compound	method	energy in the hcp hollow less that in the fcc hollow [eV]
a single Mn adatom on Ru(0001) under 3% of biaxial tension	r²SCAN+rVV10	-0.196